Compound & Symmetry & System & Functional & DOS near E_F (about ±0.4 eV) [states/eV per atom] & Strain energy E_s [meV/atom] & Average in-plane stress (tensile positive) [GPa] \\
\hline
Nb3Ru2Al7 & Fmmm & -0.5% biaxial strain in the (100) plane & r2SCAN & 0.648 & 0.932 & -1.627 \\